Computed values

PBEsol ΔSCF on r2SCAN+rVV10 geometries run on β-Si3N4(0001) with 6.0 OH and 6.0 NH per nm², Ti atom (in C8H25N4Ti; bonded to 4 N, and to O of the surface) of reacted Ti(NMe2)4 (turned into C8H25N4Ti (with H from the slab, on O)), coverage 0.67 per nm² (remark: not checked against measurements; the surface is metastable, as it has a lower form; other products may be lower; less sure for a transition metal in a compound) finished: core-level Ti 2p3/2 binding-energy shift (relative to Ti bonded to 4 N in gaseous Ti(NMe2)4) = 0.61 eV
transition-state theory on ωB97M-V//r2SCAN+rVV10 with a CCSD(T) cluster correction run on SiO2(101) surface (α-cristobalite) bearing 4.9 OH/nm² as single silanols, reaction O-Sb(OEt)2* + H2S → O-Sb(OEt)(SH)* + EtOH (co-reactant's ligand exchange; following O-H* + Sb(OEt)3 → O-Sb(OEt)2* + EtOH; the grafted Sb is bonded to one O of the surface), surface cell area 1.63 nm² (remark: r2SCAN+rVV10 missed its lab check on barriers) finished: log10 of the rate constant in s⁻¹ from the adsorbed state at 300 °C = 6.5, log10 of the rate constant in s⁻¹ from the adsorbed state at 400 °C = 7.2
transition-state theory on PBEsol run on isolated Sn adatom at a close-packed step edge of Nb(110) (remark: the same calculation in r2SCAN+rVV10 missed its lab check on barriers) finished: hopping rate per path for step descent at 25 °C = 0.00022 s⁻¹, hopping rate per path for step descent at 100 °C = 0.36 s⁻¹, hopping rate per path for step descent at 250 °C = 1600 s⁻¹, hopping rate per path for step descent at 400 °C = 170000 s⁻¹
HSE06 run on silicon, defect pair of vanadium at an interstitial site and substitutional gold, charge +2, spin 1, about C2v symmetry, nucleus: Si with 4 Si at 2.35 to 2.41 Å and 1 V at 2.75 Å, 2.75 Å from the atom with the most spin (remark: the isotropic part lacks core polarization) finished: A_iso(²⁹Si) = 0.30 MHz, axial spin-dipolar term b of the ²⁹Si A-tensor (A∥ = a_iso + 2b) = -4.58 MHz
B3LYP-D4/C-PCM with no outer waters run on dication [Cr(C3H3O4)(H2O)4]²⁺ in water, octahedral, quartet, ligand bound by 2 carboxyl O, protonated at carboxyl O; ligand, in any protonation state: malonate finished: largest harmonic wavenumber = 3789 cm-1
r2SCAN+rVV10 run on surface-fluorinated (-111)-oriented monoclinic HfO2 (fluorine areal density 18.3 nm⁻²), Cl atom (bonded to Ta, and to Hf of the surface) of intact adsorbed TaCl5, θ = 0.76 nm⁻² (remark: the surface is metastable, as it has a lower form; partly dissociated, with a bond stretched by over 18%; a bond of the surface opens) finished: chlorine–tantalum bond length = 2.74 angstrom, Cl–Hf bond length to the surface = 2.46 angstrom, perpendicular height above the outermost heavy atom of the adsorbate-free substrate = 1.4 angstrom
harmonic transition-state theory on rev-vdW-DF2 run on the reaction NiCp2* → Ni(cyclo[CCHCHCHCH])(Cp)* + H* on Ni/Si-terminated NiSi(010) (axes b < a < c) (remark: this method missed its lab check on barriers; an adsorbate's ring lies on the surface, and has nearly left its metal) finished: log10(k_rev/s⁻¹) at 300 °C, per site at unit coverages = -8.9
r2SCAN+rVV10 run on polar orthorhombic Hf0.75Zr0.25O2 (space group 29) with a cation-site Ge fraction of 6.25%, relaxed lattice parameters and positions (zero stress), one Hf23Zr7Ge2O64 SQS, no configurational averaging finished: mass density ρ = 9.229 g/cm3, ω_eff of the polar phonons = 296 cm-1